First-principles data

Crystal, Symmetry, Method, Remark, Top optical phonon [cm⁻¹]
BiFe2AlO6, "P4/mmm, No. 123", SevenNet-l3i5 (machine-learned potential), without LO-TO splitting, 613